Within DFT-PBEsol, tetragonal Ti<sub>3</sub>Ru<sub>2</sub>Ir (space group I4/mmm) (under biaxial strain of +1.2% in the (001) plane) is found to have a DOS within ~0.4 eV of E<sub>F</sub> of 0.899 states/eV per atom, a strain energy per atom of 4.293 meV per atom and a mean in-plane stress σ<sub>∥</sub> (positive = tensile) of 4.314 GPa.

Within DFT-PBEsol, hexagonal NpAlGa (space group P6/mmm) (under biaxial strain of +1.2% in the (0001) plane) is found to have a DOS within ~0.4 eV of E<sub>F</sub> of 1.567 states/eV per atom, a spin polarization near the Fermi level of 39.26 %, a highest spin moment of any atom of 3.278 μ_B, a strain energy per atom of 2.743 meV per atom and a mean in-plane stress σ<sub>∥</sub> (positive = tensile) of 1.987 GPa.

Within DFT-PBEsol, Rh3PO7 (space group R3m) (on the lattice of Co3PO7) is found to have a DOS within ~0.4 eV of E<sub>F</sub> of 0.412 states/eV per atom.

triclinic Ni<sub>6</sub>In<sub>2</sub>Sn<sub>4</sub>BiSb (space group P1) was studied in DFT-r2SCAN, where its DOS within ~0.4 eV of E<sub>F</sub> equals 0.437 states/eV per atom.

Within optB88-vdW, trigonal Ir<sub>2</sub>CoPdSi<sub>2</sub> (space group P3m1) (under biaxial strain of -1% in the (0001) plane) is found to have a DOS within ~0.4 eV of E<sub>F</sub> of 0.658 states/eV per atom, a spin polarization near the Fermi level of -25.21 % and a highest spin moment of any atom of 1.056 μ_B.

Within DFT-r2SCAN, Ru6In5Sn (space group Cmmm) (+2% biaxial strain in the (001) plane) is found to have a DOS within ~0.4 eV of E<sub>F</sub> of 0.932 states/eV per atom, a strain energy per atom of 10.61 meV per atom and a mean in-plane stress σ<sub>∥</sub> (positive = tensile) of 5.194 GPa.

monoclinic In<sub>2</sub>GaAs<sub>3</sub> (space group C2/m) was studied in PBEsol+D3(BJ), where its DOS within ~0.4 eV of E<sub>F</sub> equals 0.328 states/eV per atom.

Within rev-vdW-DF2, trigonal ordered Sn<sub>0.375</sub>Si<sub>0.625</sub>C (space group P3m1) is found to have a DOS within ~0.4 eV of E<sub>F</sub> of 0.196 states/eV per atom.